Task: estimate the r2SCAN+rVV10 result for Mo(CO)6 on a fluorinated rutile SnO2(110) slab with 4.7 terminal and 4.7 bridging F per square nanometre (coverage 0.78 per nm², intact) (remark: the gap nearly closes, so it's sensitive to the cell and method).
Answer: shortest nonbonded distance from adsorbate O to surface Sn 3.48 Å and largest change in Mo-C bond length on adsorption 0.023 Å